Calculated properties

Formula & Space group & Case & Functional & Remark & Surface energy [J/m2] \\
\hline
FePtSi4 & R-3m & (11-20) surface, 7.6 Å film & PBEsol & doubtful & 1.66 \\
MoW & Imma & (001)-oriented surface, slab thickness = 13.3 Å & MACE-MPA-0 (machine-learned potential) & - & 3.06 \\